## gas-phase dissociation TePhCl⁺ → TeCl⁺ + Ph
ωB97M-V//ωB97X-D3(BJ) results
remark: not checked against measurements
ΔE_diss(0 K): 3.63 eV

## amorphous Ga2O3 (a-Ga2O3), O atom (bonded to 3 Ga; 2.85 Å from the defect) at interstitial H (charge +1; as a hydroxyl; nearest metals Ga at 2.3 Å, Ga at 2.3 Å, Ga at 2.5 Å, Ga at 2.5 Å and Ga at 3.1 Å)
LAK on r2SCAN geometries results
remark: such values missed their lab check; a learned potential made the glass
¹⁷O quadrupolar coupling constant C_Q: -4.05 MHz